a Ga dangling bond (backed by two As and one O) with added OH near the interface of Al2O3 on Ga-terminated GaAs(001), 0.5 Å into the GaAs from interface 2, the lower cation-terminated (001) face of GaAs against Al2O3
functional: DFT-r2SCAN
remark: one site in one model; the site was built around H, so may be tight; a lower structure may be missing; not checked against measurements
passivation reaction energy (exothermic negative), exchanging atoms with O2 and H2 gas molecules, Fermi level at mid-gap of GaAs: -3.77 eV
H2O-based passivation reaction energy with 1/2 H2 by-product (negative if exothermic), Fermi energy at mid-gap of GaAs: -1.28 eV